Simulation summary

Q: What does r2SCAN meta-GGA give for the (110) surface of Co2AgCu in P4mm (7.6 Å film) (remark: doubtful: it includes the strain energy of another functional's geometry)?
A: The surface energy per unit area is 1.60 J/m2.

Q: What does AM05 give for the (110) surface of NiAgCu2Al2 in P4mm (4.3 Å film) (remark: doubtful: it includes the strain energy of another functional's geometry)?
A: The surface energy per unit area is 1.58 J/m2.

Q: What does DFT (PBEsol) give for a (010) slab of monoclinic ZrTi2FeNi2 in P21/m (4.1 Å film) (remark: doubtful)?
A: The surface energy per unit area is 2.15 J/m2.

Q: What does DFT-LDA give for a (100) slab of monoclinic Sc3AlIn2N6 in C2/m (4.7 Å film)?
A: The surface energy per unit area is 2.28 J/m2.

Task: estimate the DFT (PBEsol) result for a (100) slab of orthorhombic Si2CN4 in Aea2 (8.3 Å film).
Answer: surface energy per unit area 1.30 J/m2

Q: What does DFT (PBE) give for a (010) slab of orthorhombic IrIn2 in Fddd (10.0 Å film)?
A: The surface energy per unit area is 0.91 J/m2.

Q: What does SevenNet-l3i5+D3(BJ) (machine-learned potential) give for a (100) slab of orthorhombic Mg5SSe3Te in Imm2 (6.4 Å film)?
A: The surface energy per unit area is 0.67 J/m2.

Q: What does PET-OMat-S (machine-learned potential) give for the (11-20) surface of ZrNbN2 in P-6m2 (7.7 Å film)?
A: The surface energy per unit area is 2.13 J/m2.

Q: What does DFT-LDA give for a (100) slab of tetragonal HfSi4C5 in I-4 (3.5 Å film) (remark: doubtful: it includes the strain energy of another functional's geometry)?
A: The surface energy per unit area is 2.76 J/m2.

Task: estimate the DFT (PBE) result for a (11-20) slab of rhombohedral Cs2HF in R-3m (8.8 Å film).
Answer: surface energy per unit area 0.19 J/m2

Task: estimate the rVV10 result for a (11-20) slab of rhombohedral AuGaSeTe in R3m (8.6 Å film) (remark: doubtful: it includes the strain energy of another functional's geometry).
Answer: surface energy per unit area 0.23 J/m2

Task: estimate the DFT (PBEsol) result for a (001) slab of HfGa2-type TiAl2 (12.1 Å film).
Answer: surface energy per unit area 1.76 J/m2

Q: What does r2SCAN meta-GGA give for the (010) surface of TiPtCuAl3 in Amm2 (7.4 Å film) (remark: doubtful: it includes the strain energy of another functional's geometry)?
A: The surface energy per unit area is 1.89 J/m2.

Q: What does r2SCAN meta-GGA give for the (110) surface of zinc-blende GaP in F-43m (17.5 Å film)?
A: The surface energy per unit area is 0.92 J/m2.
Experimentally, the (110) surface of GaP (F-43m) has a surface energy of 1.5 J/m² (single crystal, (110) face, indentation bend fracture).

Q: What does r2SCAN meta-GGA give for a (100) slab of orthorhombic PdNiSi2 in Pmn21 (5.1 Å film)?
A: The surface energy per unit area is 1.55 J/m2.

Task: estimate the DFT (PBEsol) result for a (110) slab of cubic Fe3Si in Fm-3m (7.8 Å film).
Answer: surface energy per unit area 2.60 J/m2

Q: What does MACE-MPA-0 (machine-learned potential) give for a (010) slab of orthorhombic MgFeF4 in Cmmm (10.3 Å film)?
A: The surface energy per unit area is 0.56 J/m2.

Task: estimate the DFT (PBE) result for a (11-20) slab of rhombohedral CoAg in R-3m (5.4 Å film).
Answer: surface energy per unit area 1.12 J/m2

Task: estimate the DFT (PBEsol) result for a (100) slab of tetragonal WGeSi in P4/nmm (11.4 Å film).
Answer: surface energy per unit area 2.54 J/m2

Q: What does PET-OMat-S (machine-learned potential) give for a (100) slab of tetragonal SrRu2As2 in I4/mmm (6.2 Å film)?
A: The surface energy per unit area is 1.28 J/m2.

Q: What does PET-OMat-S (machine-learned potential) give for a (001) slab of orthorhombic Zr3VO8 in Immm (10.2 Å film)?
A: The surface energy per unit area is 0.68 J/m2.

Task: estimate the r2SCAN+D4 result for the (001) surface of CsI in Fm-3m (7.8 Å film) (remark: doubtful: it includes the strain energy of another functional's geometry).
Answer: surface energy per unit area 0.10 J/m2

Task: estimate the DFT-LDA result for the (11-20) surface of In2AlSb3 in P3m1 (9.1 Å film) (remark: doubtful: it includes the strain energy of another functional's geometry).
Answer: surface energy per unit area 0.57 J/m2

Q: What does WC give for the (001) surface of tetragonal WSi2 in I4/mmm (3.9 Å film) (remark: doubtful: it includes the strain energy of another functional's geometry)?
A: The surface energy per unit area is 2.63 J/m2.